* rhombohedral Rb4PbBr6 [R-3c]: r²SCAN+rVV10 elastic constant (C11) 24.5 GPa, elastic constant (C12) 10.6 GPa, elastic constant (C13) 10.3 GPa, elastic constant (C33) 28.4 GPa, elastic constant (C44) 10.9 GPa, elastic constant (C14) 0.8 GPa